Task: estimate the HSE06 with spin-orbit coupling result for ordered Rb0.5K0.5AlGe (space group P4mm).
Answer: E_g (HSE06+SOC) 0.00 eV